First-principles data

compound, symmetry, case, theory, result
Sn2Si3C2Ge3, P1, "Ga substituting for Sn (site 1 of 2), 1 in 6", r²SCAN, unit-cell edge length a 3.638 angstrom; lattice constant b 5.390 angstrom; cell parameter along the c axis 9.898 angstrom; average distance from the dopant site to its 2 nearest neighbors 2.083 angstrom; volume change per atom -1.968 %
InTe, -, 2D slab, GGA-PBEsol, unit-cell edge length a 4.281 angstrom; thickness excluding van der Waals radii 5.547 angstrom
tetragonal Pb2SnO4, P42/mbc, "tantalum dopant on a tin site, 1 in 4", GGA-PBE, unit-cell edge length a 8.918 angstrom; cell parameter along the c axis 6.507 angstrom; average distance from the dopant site to its 6 nearest neighbors 2.027 angstrom; volume change per atom 0.269 %
hexagonal ordered W0.5Mo0.5Te2, P-6m2, -, r²SCAN+rVV10, unit-cell edge length a 3.546 angstrom; cell parameter along the c axis 14.22 angstrom